First-principles data

r2SCAN gives ClHSTl2 (P4mm, tetragonal) (remark: without LO-TO splitting) a highest optical phonon frequency at Γ of 2648 cm-1.

r2SCAN gives Ge3As4 (I-43d) (on the lattice of Zr3As4) (remark: without LO-TO splitting) a highest optical phonon frequency at Γ of 296 cm-1.

MACE-MPA-0 (machine-learned potential) gives CoNiAg (I4mm) (remark: without LO-TO splitting) a highest optical phonon frequency at Γ of 222 cm-1.

r2SCAN predicts that Ba2CuO6Se (Fm-3m, cubic) (remark: without LO-TO splitting) has a highest optical phonon frequency at Γ of 566 cm-1.

PBEsol predicts that Ir2NiPt (Pmmm, orthorhombic) (remark: without LO-TO splitting) has a highest optical phonon frequency at Γ of 223 cm-1.

PET-OMat-S (machine-learned potential) gives Ga2AlAs3 (P3m1) (remark: without LO-TO splitting) a highest optical phonon frequency at Γ of 362 cm-1.

SevenNet-l3i5 (machine-learned potential) predicts that Ag2Ba2S2Se (C2/m, monoclinic) (under biaxial strain of -1.5% in the (001) plane) (remark: without LO-TO splitting) has a highest optical phonon frequency at Γ of 230 cm-1.

PBEsol gives Fe2MnSn (Fm-3m, cubic) (remark: not the ground state; without LO-TO splitting) a highest optical phonon frequency at Γ of 261 cm-1.